DFT results

amorphous SiO2 with 4.1 OH per nm², reaction O-H* + O-SiH2Me* → (O)2SiHMe* + H2 (later ligand exchange; following O-H* + SiH3Me → O-SiH2Me* + H2; the grafted Si is bonded to one O of the surface), 1.45 nm² cell by rev-vdW-DF2//r2SCAN+rVV10 (remark: r2SCAN+rVV10 missed its lab check on barriers; one patch of a glass that a learned potential made) => activation barrier 1.30 eV, reverse barrier (from the adsorbed products) 2.01 eV
(2×1)-reconstructed Ge(100) surface with each dimer atom capped by a single H, etch step (*Ge)2(*GeH)GeCl + H2O(g) → (*Ge)2GeCl(OH) + *GeH2 (H2O breaking the Ge-Ge dimer bond), 1.28 nm² cell by HSE06-D3(BJ)//r2SCAN+rVV10 (remark: r2SCAN+rVV10 missed its lab check on barriers) => activation barrier (from the adsorbed state) 1.31 eV, transition-state energy (relative to the separated reactants) 1.04 eV, reverse barrier 1.01 eV
(2×1)-reconstructed Si(100) surface with each dimer atom capped by a single Cl, etch step ClF3(g) → ClF (near the surface, with no covalent bond to it) + F (held as an anion, near the surface but with no covalent bond to it) + F (on the site's own Si), with the surface's Si-Si parted (the first reaction of ClF3 near the Si-Si dimer bond of (*Si)2(*SiCl)SiCl), 1.18 nm² cell by HSE06-D3(BJ)//r2SCAN+rVV10 with a ωB97M-V cluster correction (remark: r2SCAN+rVV10 missed its lab check on barriers; a spin crossing wasn't calculated; another bond may react more easily; the path was followed in a higher electronic state) => activation barrier (from the adsorbed state) 0.53 eV, transition-state energy (relative to the separated reactants) 0.48 eV, overall barrier (largest rise from any state to a later one) 0.53 eV
Si-H/NH-terminated β-Si3N4(0001) at 6.0 and 6.0 nm⁻² respectively, etch step (*N)2(*NH)SiH + H2O(g) → (*N)2SiH(OH)···*NH2 (H2O adding across the Si-N back bond (to *NH)), 1.50 nm² cell by r2SCAN+rVV10 (remark: this method missed its lab check on barriers) => activation barrier (from the adsorbed state) 1.55 eV, transition-state energy (relative to the separated reactants) 1.13 eV, reverse barrier 0.61 eV, overall barrier (largest rise from any state to a later one) 1.55 eV